First-principles data

AuCu2Li in I-4m2 by vdW-DF3-opt1 -> average DOS within approximately ±0.2 eV of the Fermi level 0.260 states/eV per atom, average band velocity magnitude at EF 9.841 10⁵ m/s
Sc4AuAg2Cd in R-3m by WC -> average DOS within approximately ±0.2 eV of the Fermi level 0.888 states/eV per atom
B2NSb in R3m by r²SCAN -> average DOS within approximately ±0.2 eV of the Fermi level 0.129 states/eV per atom
Ni2CuIn5 in Imm2, under 12 GPa by WC -> average DOS within approximately ±0.2 eV of the Fermi level 0.384 states/eV per atom
Co2Ga3 in P-3m1, +2% uniaxial strain along [0001] by MS2 -> average DOS within approximately ±0.2 eV of the Fermi level 0.830 states/eV per atom
B2 ReAl, at the lattice parameters of MnAl by OFR2 -> average DOS within approximately ±0.2 eV of the Fermi level 0.873 states/eV per atom, average band velocity magnitude at EF 6.610 10⁵ m/s
MoAl2 in P6_422 by r²SCAN -> average DOS within approximately ±0.2 eV of the Fermi level 0.721 states/eV per atom
LaPbBi2 in P4/mmm by LDA (VWN) (remark: doubtful) -> average DOS within approximately ±0.2 eV of the Fermi level 0.647 states/eV per atom, average band velocity magnitude at EF 6.524 10⁵ m/s
Hf3NbN in Pm-3m by TM -> average DOS within approximately ±0.2 eV of the Fermi level 0.542 states/eV per atom
Ca2MgPt4Ge3 in P-4m2, under biaxial strain of -3% in the (110) plane, other dimensions fixed by HSE06 -> average DOS within approximately ±0.2 eV of the Fermi level 0.398 states/eV per atom
YSb in P4/mmm by HSE06 (remark: doubtful: it relaxed to a cell whose proportions differ from the given one's by over 8%) -> average DOS within approximately ±0.2 eV of the Fermi level 0.342 states/eV per atom, average band velocity magnitude at EF 4.761 10⁵ m/s
NbWMoSe6 in Cm, under 2 GPa by rev-vdW-DF2 -> average DOS within approximately ±0.2 eV of the Fermi level 0.406 states/eV per atom